one O2 molecule on free-standing monolayer 1H-MoS2 with one S vacancy in the upper face, in its physisorption well on the upper side
functional: r²SCAN+rVV10
remark: the molecule can also react with the sheet
height of its centre of mass above the sheet's mid-plane: 3.90 Å
lateral distance of the center of mass from the defect center: 0.35 Å
acute angle between the molecule's axis and the sheet's normal: 60 degrees
Bader charge q of the molecule: -0.04 e
distance between the closest pair of molecule O and sheet Mo atoms: 3.93 Å
distance between the closest pair of molecule O and sheet S atoms: 3.49 Å

the gas-phase dissociative ionization e⁻ + MoCl(CO) → Mo(CO) + Cl⁺ + 2 e⁻
functional: r²SCAN-D4//ωB97X-D3(BJ)
remark: not checked against measurements
0 K thermochemical threshold energy: 17.83 eV